Simulation summary

When CoRu4WTa2 (space group #12) is calculated with r²SCAN, the ⟨d⟩ from the Ta site to its 12 NNs is 2.739 Å.
We ran PBEsol on Ag8TaZr (space group #12) and found that its ⟨d⟩ from the Ta site to its 12 NNs is 2.891 Å.
We ran r²SCAN on Ni8RhTa2 (space group #12) and found that its ⟨d⟩ from the Ta site to its 12 NNs is 2.586 Å.
When Au4Pd3Ta2 (space group #12) is calculated with r²SCAN, the ⟨d⟩ from the Ta site to its 12 NNs is 2.841 Å.